First-principles data

compound	space group	case	functional	remark	result
excess W atom dissolved in methylated organosilicate (SiCOH), one –CH3 per Si	-	charge q = +1, average of all cells	r²SCAN	not checked against measurements; the glass is a bond-switching model; a saddle is unconfirmed; a lower path may be missing	barrier for 10 Å migration out of its deepest site 4.95 eV
alpha-Al$_2$O$_3$	-	C$_\text{Al}$-Ca$_\text{Al}$ complex, charge -3, C1 symmetry, atom: the defect's C, with 2 O, 1 Al and 1 Ca as neighbours	r²SCAN	-	Einstein frequency along the stiffest axis (all other atoms fixed) 876 cm-1; single-atom vibrational frequency along the axis of intermediate stiffness with all other atoms frozen 703 cm-1; Einstein wavenumber along the softest principal axis (all other atoms fixed) 587 cm-1
the reaction Ir(MeCp)(cod)* + H* → Ir(cod)* + MeCpH* on Ir(211)	-	MeCpH: 1-methylcyclopentadiene, cod: 1,5-cyclooctadiene	harmonic transition-state theory on RPBE//rev-vdW-DF2	an adsorbate's ring lies on the surface, and has nearly left its metal; a much lower path may exist	common logarithm of the rate constant of the forward reaction in s⁻¹ per site, at 200 °C and unit coverages -2.7; common logarithm of the rate constant of the forward reaction in s⁻¹ per site, at 300 °C and unit coverages 0.2; common logarithm of the rate constant of the forward reaction in s⁻¹ per site, at 400 °C and unit coverages 2.2
indium zinc oxide (amorphous, 1 In per 5 Zn)	-	Zn atom (bonded to 5 O at 2.01 to 2.16 Å), undefected host, quenched structure no. 4	r²SCAN	such values missed their lab check; a learned potential made the glass	nuclear quadrupole coupling constant C_Q of ⁶⁷Zn 20.0 MHz; quadrupolar asymmetry parameter η$_Q$ 0.25
zinc-blende AlAs	F-43m	O on As's site next to a vacancy of Al, charge -2, C3v symmetry, local vibrational mode: the highest of 4, 2-fold degenerate	HSE06 at r2SCAN's lattice	-	vibrational wavenumber in the harmonic approximation using a cell with 64 sites and a single k point 465 cm-1
dissociation of adsorbed BH$_2$OC(CH$_3$)(CHC(CH$_3$)(O)) into adsorbed BHOC(CH$_3$)(CHC(CH$_3$)(O)) and an adsorbed H atom on the (111) surface of Mo	-	-	harmonic transition-state theory on RPBE//rev-vdW-DF2	a lower, chelated state may have been missed	log10(k$_1$/s⁻¹), forward step, T = 200 °C 13.0; log10(k$_1$/s⁻¹), forward step, T = 300 °C 13.1; log10(k$_1$/s⁻¹), forward step, T = 400 °C 13.1
ZrHfO$_4$	Pc, #7	C$_\text{O}$-C$_\text{O}$ complex, polar orthorhombic phase, Hf and Zr in alternate (001) planes, charge +1, spin 1/2, on the O site with 2 Hf and 2 Zr at a mean 2.19 Å and the O site with 2 Hf and 2 Zr at a mean 2.19 Å, about C1 symmetry, nucleus: Zr with 6 O at 1.97 to 2.43 Å and 2 C at 2.28 to 2.32 Å, 2.28 Å from the atom with the most spin	DD-PBE0 on HSE06 geometries	this charge is never the stable one	local spin population from Voronoi analysis 0.121 electrons
a-InGaZnO (In:Ga:Zn = 1:3:6)	-	Zn atom (neighbours O at 1.95, 1.97 and 2.12 Å; H at 1.57 Å; nearest metal Zn at 2.79 Å; 1.57 Å from the defect) at interstitial H (charge -1; as H on metal; nearest metals Zn at 1.6 Å, Zn at 1.9 Å, Zn at 2.7 Å, Ga at 2.9 Å and Zn at 3.3 Å)	HSE06 ΔSCF on r2SCAN geometries	not checked against measurements; a learned potential made the glass; usually not the lowest form at this charge; includes a lasting rearrangement of the glass; without the cell's charged background, about 0.2 eV higher per unit of positive charge	Zn 2p core-level binding energy shift relative to the Zn average in the defect-free film 0.07 eV
antipolar Pbca-HfO$_2$ with 12.5% of the host cations replaced by yttrium and 6.25% by tungsten	-	zero pressure, one Hf$_{26}$Y$_4$W$_2$O$_{64}$ SQS	r2SCAN+rVV10	not checked against measurements	energy above the polar orthorhombic phase (Pca2_1) -10.8 meV per formula unit
OH-terminated m-HfO$_2$($\bar{1}$11) (terminal OH: 2.3 nm⁻², bridging OH: 2.3 nm⁻²)	-	N atom (in C6H19N3OTa; bonded to 2 C and Ta, and to Hf of the surface) of the adsorbed product of the step O-Ta(NMe2)4* + H2O → O-Ta(NMe2)3(OH)* + HNMe2 (earlier: Ta(NMe2)5 binds at O-H and loses NMe2 as HNMe2), areal coverage of 0.76 per square nanometer	r2SCAN+rVV10	the product may have lower forms	bonded N–C distance 1.47 angstrom; bonded N–Ta distance 2.18 angstrom; nitrogen–hafnium bond distance to the surface 2.33 angstrom; height z (z = 0 at the top heavy atom of the adsorbate-free surface) 0.7 angstrom
interstitial O near the interface of Al2O3 on Si(001)	-	1.9 Å into the Si from interface 2, the lower (001) face of Si against Al2O3, bonded to 2 Si at charge 0, bonded to 2 Si at charge -2	r²SCAN	one site in one model; includes a wider rearrangement of the stack; its rebonding leaves an atom further out short of a bond; not converged with the cell's size; its depth differs with its charge; the same calculation in HSE06 missed its lab check	defect effective U parameter centered on charge state -1 0.05 eV
low quartz (SiO$_2$)	-	As$_\text{Si}$-C$_\text{O}$ complex, N↑ − N↓ equivalent to 1 μB at q = 0 and 0 μB at q = -1	HSE	it has rearranged away from the named sites; such barriers missed their lab check, and real ones can be far lower	electron capture barrier E$_b$ (classical, CCD, initial charge state q = 0) 0.37 eV; Marcus-theory energy barrier to electron capture, initial charge 0 0.37 eV
elementary step RhCl(CO)* → RhCl* + CO* on Rh(211) in the presence of 5.6 preadsorbed CO per nm²	-	1.07 nm² of surface per periodic cell	harmonic transition-state theory on r2SCAN+rVV10//rev-vdW-DF2	the same calculation in rev-vdW-DF2 missed its lab check on clean surfaces' barriers; an adsorbed state may be short-lived; the saddle has no imaginary mode on a rigid slab; the saddle is mainly another motion than the bond's breaking; the slab's lower magnetic state isn't used	log10(k$_1$/s⁻¹), forward step, T = 200 °C 11.0; log10(k$_1$/s⁻¹), forward step, T = 300 °C 11.2; log10(k$_1$/s⁻¹), forward step, T = 400 °C 11.3
Ge	Fd-3m	interstitial Co at the extrinsic stacking fault on (111), charge +1	PBEsol on r2SCAN geometries	not checked against measurements	segregation energy at the most favorable site in or next to the fault (negative if bound) -0.040 eV
aqueous oxidation of the Si-Si bond of SiH3-SiH3 (a cluster model of silicon) by H2O2 with HCl	-	stepwise oxidation mechanism, with 3 additional explicit waters, etchant as a preformed complex at 1 M	ωB97M-V/SMD//B3LYP-D4	this method missed its lab check; the vibrations don't confirm a saddle	gas-phase ΔE$_{el}$ part of the activation Gibbs energy at 25 °C 224.6 kJ mol⁻¹; solvation contribution to the Gibbs free energy of activation (implicit solvent, 25 °C) -131.3 kJ mol⁻¹; zero-point energy contribution to the Gibbs free energy of activation at 25 °C -1.6 kJ mol⁻¹; thermal enthalpy contribution to ΔG‡ at 25 °C 0.7 kJ mol⁻¹; activation entropy term −TΔS‡ at 25 °C 42.1 kJ mol⁻¹
TiN(111) with a full NH adlayer extending the nitrogen sublattice	-	O atom (bonded to O, and to Ti of the surface; one of 2 alike) of intact adsorbed O2, areal coverage of 1.08 per square nanometer	r2SCAN ΔSCF on r2SCAN+rVV10 geometries	its lab check passed, but had no case like this; an idealized termination; a bond of the surface opens	binding energy of the O 1s photoemission line (zero at the Fermi level, calibrated using one measured line) 531.09 eV
a-InGaZnO (In:Ga:Zn = 2:1:3)	-	O atom (bonded to 2 In and 2 Zn; 3.07 Å from the defect) at an O vacancy holding two H (charge +2; as one H on metal and a hydroxyl; the missing O was bonded to 1 Ga and 3 Zn; nearest metals Zn at 1.9 Å, Zn at 2.0 Å, Zn at 2.3 Å, Ga at 3.1 Å and Zn at 3.4 Å)	r²SCAN	not checked against measurements; a learned potential made the glass; without the cell's charged background, about 0.2 eV higher per unit of positive charge; with the core hole its sign may differ	ΔE$_B$(O 1s, initial state) with respect to the pristine-film O average -0.29 eV; initial-state oxygen 1s core-electron binding energy minus that of the same atom without the defect -0.04 eV
gaseous RhO(CH2CHCH2)(CO)2	-	-	ωB97M-V//ωB97X-D3(BJ)	a species has a lower, rearranged form	singlet–triplet splitting E(T) − E(S) 33.5 kJ mol⁻¹
zinc-blende-type GaN alloyed with Be and Si at cation fractions of 25% and 25%, respectively	-	zero pressure, one Ga$_{24}$Be$_{12}$Si$_{12}$N$_{48}$ SQS	r2SCAN+rVV10	-	V per cation 19.63 Å^3
nitrogen incorporated interstitially at the coincidence phase boundary between Si-terminated, (111)-oriented CoSi$_2$ and (0001)-oriented titanium	-	1 solute per 0.86 nm², 7:12 surface unit cell match, twist angle 10.9°, Ti strain -2.2% and -2.2%	GGA-PBEsol	not checked against measurements; an idealized interface, with no sites tried inside the Ti; the partner has distorted; it has slipped into the other material's first layer; the interface was relaxed in a higher electronic state	segregation energy from its most stable form, which pushes one Co off its site into an interstice, in bulk CoSi2 (negative if bound) (most stable site) -5.23 eV
bare InP(110) slab	-	recoil ejection of In from the surface, In recoil at polar 25° from the outward normal, random open azimuth, In 0.64 Å below the topmost atom with 3 bonds to surface P atoms, 1.47 nm² slab cell, 0 K	r²SCAN	-	mean In–P anchoring bond length, pre-kick 2.51 angstrom; Bader partial charge on the recoil indium atom before it is kicked 0.84 e; average Bader charge on the bonded P neighbours prior to recoil -0.84 e
bare C54-phase TiSi$_2$(001)	-	Si atom (in C2H6ClSi; bonded to 2 C and Cl, and to Si of the surface) of reacted SiMe2Cl2 (split into C2H6ClSi (on Si and Ti) and Cl (on Ti)), areal coverage of 0.64 per square nanometer	RPBE ΔSCF on r2SCAN+rVV10 geometries	its lab check passed, but had no case like this; the thin slab distorts; the surface is metastable, as it has a lower form; other products may be lower	binding energy of the Si 2p3/2 photoemission line (zero at the Fermi level, calibrated using one measured line) 100.84 eV; Si 2p3/2 relative binding energy (substrate line set to zero) 1.77 eV
interstitial H in amorphous In2O3 (in cells of 150 atoms)	-	q = -1, hydroxyl site: O coordinated by In (2.31 Å), In (2.31 Å), In (2.32 Å), next O 1.61 Å away from H	r²SCAN	a learned potential made the glass; this method's wavenumbers just missed their lab check	harmonic O-H stretching frequency 2823 cm-1; bond length d(O-H) 1.010 angstrom; Bader charge of H 0.60 e
As dangling bond (backed by one Al, one Ga and one In) with added Br near the interface of Al$_2$O$_3$ on As-terminated In$_{0.5}$Ga$_{0.5}$As(001)	-	0.8 Å into In$_{0.5}$Ga$_{0.5}$As from its As-terminated (001) underside, which forms interface 2 with Al$_2$O$_3$	HSE	one site in one model; the carrier is trapped on other atoms nearby; the site was built around H, so may be tight; a lower structure may be missing; the passivant also bonds to other atoms; a nearby site is lower; a lower state of another sort isn't counted; not checked against measurements	binding energy E$_b$ referenced to an isolated Br atom, positive for a bound state, with the defect charge unchanged at 0 1.67 eV